Computed values

1. FePd5 (space group P-62m): r²SCAN spectral width of the indefinite-permittivity range 0.00 eV, mean imaginary part of the interband dielectric function from 800 to 2500 nm 55
2. NiPd<sub>2</sub>Te<sub>4</sub> (space group No. 12): r²SCAN spectral width of the indefinite-permittivity range 0.00 eV, mean imaginary part of the interband dielectric function from 800 to 2500 nm 59
3. Sr<sub>2</sub>RuPdN (space group No. 123): r²SCAN spectral width of the indefinite-permittivity range 0.00 eV, mean imaginary part of the interband dielectric function from 800 to 2500 nm 27
4. Ca<sub>3</sub>Mg<sub>2</sub> (space group No. 127): r²SCAN spectral width of the indefinite-permittivity range 0.00 eV, mean imaginary part of the interband dielectric function from 800 to 2500 nm 27
5. LaPtIn<sub>3</sub> (space group No. 107): r²SCAN spectral width of the indefinite-permittivity range 0.00 eV, mean imaginary part of the interband dielectric function from 800 to 2500 nm 30
6. CaZnAs<sub>2</sub> (space group No. 129): r²SCAN spectral width of the indefinite-permittivity range 1.48 eV, mean imaginary part of the interband dielectric function from 800 to 2500 nm 5.7
7. ZrPdIn<sub>5</sub> (space group No. 123): r²SCAN spectral width of the indefinite-permittivity range 0.00 eV, mean imaginary part of the interband dielectric function from 800 to 2500 nm 31
8. IrPt2Zn3 (space group Cmmm): r²SCAN spectral width of the indefinite-permittivity range 0.00 eV, mean imaginary part of the interband dielectric function from 800 to 2500 nm 27
9. HfTiC (space group No. 12): r²SCAN spectral width of the indefinite-permittivity range 0.00 eV, mean imaginary part of the interband dielectric function from 800 to 2500 nm 28
10. TaNi<sub>15</sub>Ge<sub>4</sub> (space group No. 123): r²SCAN spectral width of the indefinite-permittivity range 0.00 eV, mean imaginary part of the interband dielectric function from 800 to 2500 nm 54
11. Sc3PdO (space group Cmcm): r²SCAN spectral width of the indefinite-permittivity range 0.00 eV, mean imaginary part of the interband dielectric function from 800 to 2500 nm 29
12. BaIn<sub>3</sub> (space group No. 194): r²SCAN spectral width of the indefinite-permittivity range 0.00 eV, mean imaginary part of the interband dielectric function from 800 to 2500 nm 36
13. BaAg<sub>2</sub>BiS<sub>4</sub> (space group No. 121): r2SCAN+rVV10 spectral width of the indefinite-permittivity range 0.23 eV, mean imaginary part of the interband dielectric function from 800 to 2500 nm 4.1
14. Zr<sub>4</sub>NiGe (space group No. 97): r²SCAN spectral width of the indefinite-permittivity range 0.00 eV, mean imaginary part of the interband dielectric function from 800 to 2500 nm 49
15. LaMg<sub>4</sub>Cu (space group No. 51): r²SCAN spectral width of the indefinite-permittivity range 0.00 eV, mean imaginary part of the interband dielectric function from 800 to 2500 nm 47
16. Nb<sub>14</sub>MoZn (space group No. 123): r²SCAN spectral width of the indefinite-permittivity range 0.00 eV, mean imaginary part of the interband dielectric function from 800 to 2500 nm 62
17. LaPd<sub>2</sub>Si<sub>2</sub> (space group No. 139): r²SCAN spectral width of the indefinite-permittivity range 0.00 eV, mean imaginary part of the interband dielectric function from 800 to 2500 nm 26
18. Li<sub>8</sub>AuCd<sub>3</sub> (space group No. 8): r²SCAN spectral width of the indefinite-permittivity range 0.00 eV, mean imaginary part of the interband dielectric function from 800 to 2500 nm 27
19. CaPd<sub>3</sub>Ga<sub>5</sub> (space group No. 63): r²SCAN spectral width of the indefinite-permittivity range 0.00 eV, mean imaginary part of the interband dielectric function from 800 to 2500 nm 47
20. YIr<sub>5</sub>Si<sub>2</sub> (space group No. 71): r²SCAN spectral width of the indefinite-permittivity range 0.00 eV, mean imaginary part of the interband dielectric function from 800 to 2500 nm 36
21. YAu<sub>2</sub>Zn<sub>3</sub> (space group No. 191): r²SCAN spectral width of the indefinite-permittivity range 0.00 eV, mean imaginary part of the interband dielectric function from 800 to 2500 nm 50
22. Sc<sub>2</sub>PdCu<sub>2</sub> (space group No. 127): r²SCAN spectral width of the indefinite-permittivity range 0.00 eV, mean imaginary part of the interband dielectric function from 800 to 2500 nm 36
23. BaCoIrP<sub>2</sub> (space group No. 119): r²SCAN spectral width of the indefinite-permittivity range 0.00 eV, mean imaginary part of the interband dielectric function from 800 to 2500 nm 17
24. FeCo<sub>3</sub> (space group No. 74): r²SCAN spectral width of the indefinite-permittivity range 0.00 eV, mean imaginary part of the interband dielectric function from 800 to 2500 nm 22